r2SCAN meta-GGA gives palladium rhodium silicide (Pd2RhSi) (Fmmm) a formation energy per atom of -0.49 eV atom⁻¹. r²SCAN+rVV10 gives C3H8ClNO2 (P21/c) a formation energy per atom of -0.55 eV atom⁻¹. r2SCAN meta-GGA predicts that Fr2(HF2)F2 (P4/mmm) has a formation energy per atom of -2.19 eV atom⁻¹. r2SCAN meta-GGA predicts that intermetallic PdAgZn2 (Fm-3m) has a formation energy per atom of -0.30 eV atom⁻¹. r2SCAN meta-GGA predicts that TbAg2In (Fm-3m) has a formation energy per atom of -0.43 eV atom⁻¹. r2SCAN meta-GGA gives BaCoAuP (P4/nmm) a formation energy per atom of -0.76 eV atom⁻¹. r2SCAN meta-GGA predicts that Rb2RaCd2O4 (C2/m) has a formation energy per atom of -1.54 eV atom⁻¹. r2SCAN meta-GGA gives RbAu(SO4)2 (C2/m) a formation energy per atom of -1.32 eV atom⁻¹. r²SCAN+rVV10 predicts that C10H7N3O (P-1) has a formation energy per atom of -0.04 eV atom⁻¹. r²SCAN+rVV10 gives C6H18AsO6P3S6 (P-1) a formation energy per atom of -0.52 eV atom⁻¹. r2SCAN meta-GGA gives intermetallic CoPd8 (I4/mmm) a formation energy per atom of -0.02 eV atom⁻¹. r2SCAN meta-GGA gives intermetallic La3Cu4Ga7 (C2/m) a formation energy per atom of -0.48 eV atom⁻¹. r2SCAN meta-GGA predicts that intermetallic CoNi3Pt (P21/m) has a formation energy per atom of -0.01 eV atom⁻¹. r²SCAN+rVV10 gives KAuPSe2S (C2/m) a formation energy per atom of -0.59 eV atom⁻¹. r²SCAN+rVV10 predicts that C7H4AgBrO3 (P21/c) has a formation energy per atom of -0.32 eV atom⁻¹. r2SCAN meta-GGA predicts that CaPd2Al2 (P4/nmm) has a formation energy per atom of -0.80 eV atom⁻¹. r²SCAN+U gives CuZnFe4O8 (R3m) a formation energy per atom of -1.54 eV atom⁻¹. r2SCAN meta-GGA predicts that Pd8TeSe2 (C2/m) has a formation energy per atom of -0.19 eV atom⁻¹. r²SCAN+U predicts that BaSr2Cu3O6 (P4/mmm) has a formation energy per atom of -1.85 eV atom⁻¹. r2SCAN meta-GGA gives CrB-type NdGa a formation energy per atom of -0.70 eV atom⁻¹. r²SCAN+rVV10 predicts that rubidium thallium antimonide (Rb2TlSb2) (C2/m) has a formation energy per atom of -0.42 eV atom⁻¹. r2SCAN meta-GGA predicts that zirconium gold germanide (ZrAuGe2) (P4/nmm) has a formation energy per atom of -0.43 eV atom⁻¹. r²SCAN+rVV10 predicts that rubidium lithium yttrium chloride (RbLi2YCl6) (R-3) has a formation energy per atom of -2.39 eV atom⁻¹. r²SCAN+rVV10 gives Ra3AsBr3 (Pm-3m) a formation energy per atom of -2.01 eV atom⁻¹.